Si (Fd-3m), Pd on Si's site at the 30° Shockley partial, Burgers vector 1/6⟨112⟩, line along ⟨110⟩, glide plane (111), core structure: glide set, with its core atoms paired along the line, one defect per 15.4 Å of line
functional: r2SCAN meta-GGA
d_NN(Pd), bulk, q = 0: 2.34 Å
Löwdin charge of Pd in the bulk, charge state 0: 0.38 e
V_rel in bulk (charge state 0): -2.1 Å³

molybdenum (Im-3m), decohesion at a (100) layer of interstitial hydrogen atoms, 5.03 H atoms/nm² (1 per 2 primitive in-plane cells), charge-neutral supercell, cleavage plane between atomic layers 1.58 Å apart, H in the crystal prior to cleavage
functional: r2SCAN meta-GGA
remark: r2SCAN probably overstates the clean faces' magnetism
net Bader charge of hydrogen: -0.54 e
shortest H-Mo interatomic distance: 1.837 Å